Simulation summary

We ran PBEsol on GeSi2N4 in Pm (-0.8% uniaxial strain along [001]) and found that its calculated minimum vertical band gap is 3.808 eV.

We ran PBEsol on Zr$_2$SrBaO$_6$ in Fm$\bar{3}$m, No. 225 (at a pressure of 8 GPa) and found that its calculated minimum vertical band gap is 3.323 eV.

We ran PBEsol on ZnMgSeTe in R3m, No. 160 and found that its mean atomic volume is 21.9 Å³ per atom.

We ran PET-OMAD-S (machine-learned potential) on WSnS$_4$ in Imma, No. 74 (biaxially strained by +1.5% in the (001) plane) and found that its mean atomic volume is 22.6 Å³ per atom.

We ran PBEsol on MoNb$_3$Ta$_2$C$_6$ in P3m1, No. 156 (-3% biaxial strain in (11$\bar{2}$0), no Poisson relaxation) and found that its average nearest-neighbor distance is 2.141 Å, its shortest bond length from Ta to its first coordination sphere is 2.140 Å and its d$_{max}$ from Ta to its first coordination shell is 2.184 Å.

In experiments on InN (wurtzite, P63mc), the band gap is 0.7 eV (298 K, approximate). We ran PBEsol on rock-salt InN in Fm-3m (remark: doubtful: the gap is so narrow that the bands may be crossed or inverted) and found that its calculated minimum vertical band gap is 0.947 eV.

As measured, MoB2 (hexagonal, P6/mmm) has a formation enthalpy of -96.2 kJ/mol (298 K). When β-MoB2 in R-3m is calculated with LDA (remark: doubtful: it includes the strain energy of another functional's geometry), the ΔH$_f$ is -0.53 eV/atom.

We ran MACE-MPA-0 (machine-learned potential) on antiperovskite PdFe$_3$N (+2.4% biaxial strain in (001), no Poisson relaxation) and found that its E$_{strain}$ is 12.68 meV atom⁻¹ and its average in-plane stress (tensile positive) is 7.184 GPa.